Calculated properties

formula, system, method, average distance between the defect B and its 3 neighbouring Si atoms in a supercell of 64 lattice sites sampled at a single k-point [Å]
silicon (Si), "boron-tellurium pair (B(Si)–Te(Si)), charge state 0, Cs symmetry, close to C3v", HSE06 at r2SCAN's lattice, 2.072